Computed values

Formula; Symmetry; System; Functional; Transition-state cobalt magnetic moment [μB]; Relaxation volume at the saddle point [Å3]; Minimum Co-Al distance at the transition state [Å]
Al; Fm-3m; vacancy-mediated migration of cobalt, on the Al sublattice, in a pair with one Al vacancy; r2SCAN; 1.43; -7.2; 2.46